transition-state theory on HSE06-D3(BJ)//r2SCAN+rVV10 gives the reaction RuO4 → RuO4* (in which the surface's Si-N bond parts) at a full inhibitor layer of acetic acid (bound by AcOH + NH2* → C2H3O2* + NH3; 4.3 per nm²), less one molecule per cell, on amorphous Si3N4 with 4.3 NH2 and 4.3 NH per nm² (1.16 nm² cell, gas at 10 Pa) (remark: not checked against measurements; an upper limit; from a constrained structure, not a true saddle; its edge-sharing tetrahedra may be unusually reactive; one patch of a glass that a learned potential made; other bonds change too; the final products' energy is unknown; the slab has a lower form; the true top may be higher; with estimated vibrations) a log10 of the net rate per site in s⁻¹, ignoring competing reactions (150 °C) of -6.5, a log10 of the net rate per site in s⁻¹, ignoring competing reactions (250 °C) of -5.1 and a log10 of the net rate per site in s⁻¹, ignoring competing reactions (350 °C) of -4.1.